HSE06//r2SCAN+rVV10 run on 4H-SiC(0001̄) (top C atoms each bonded to one H) after replacing 1.0 H/nm² with I, reaction H(surface) + 1/2 I2(g) → I(surface) + 1/2 H2(g), surface unit cell of 0.98 nm² (remark: r2SCAN+rVV10 missed its lab check on metals; on the hexagonally stacked one of this polytype's two terraces) finished: average reaction energy from zero to this coverage = 0.52 eV
rev-vdW-DF2//r2SCAN+rVV10 run on Cl adsorbed on clean Si(111)-2×2 (adatom and rest-atom structure), 15.6 atoms/nm², reaction 1/2 Cl2(g) → Cl(surface), surface unit cell of 1.53 nm² (remark: r2SCAN+rVV10 missed its lab check on metals; a rebuilt layer, which a real surface needn't reach) finished: average reaction energy from zero to this coverage = -1.89 eV, mean energy of reaction for raising the coverage from 11.7 per nm² to this value = -0.99 eV
rev-vdW-DF2//r2SCAN+rVV10 run on clean SrO-terminated tetragonal SrTiO₃(001) surface after substitution of 0.8 O nm⁻² by 2 Cl each, reaction O(surface) + 2 HCl(g) → 2 Cl(surface) + H2O(g), surface unit cell of 1.21 nm² (remark: not checked against measurements) finished: average reaction energy from zero to this coverage = -3.36 eV
RPBE//r2SCAN+rVV10 run on Ge(100)-(2×1) + 1 H per dimer atom + 18.8 O/nm², reaction H2O(g) → O(surface) + H2(g), surface unit cell of 1.28 nm² (remark: r2SCAN+rVV10 missed its lab check on metals; a rebuilt layer, which a real surface needn't reach) finished: average reaction energy from zero to this coverage = 0.08 eV
r2SCAN+rVV10 run on α-quartz SiO₂(0001) carrying 9.7 F/nm², where 4.2 O/nm² were each replaced by 2 F, reaction O(surface) + 2 HF(g) → 2 F(surface) + H2O(g), surface unit cell of 1.44 nm² (remark: not checked against measurements) finished: average reaction energy from zero to this coverage = -0.85 eV, mean energy of reaction for raising the coverage from 2.8 per nm² to this value = -0.90 eV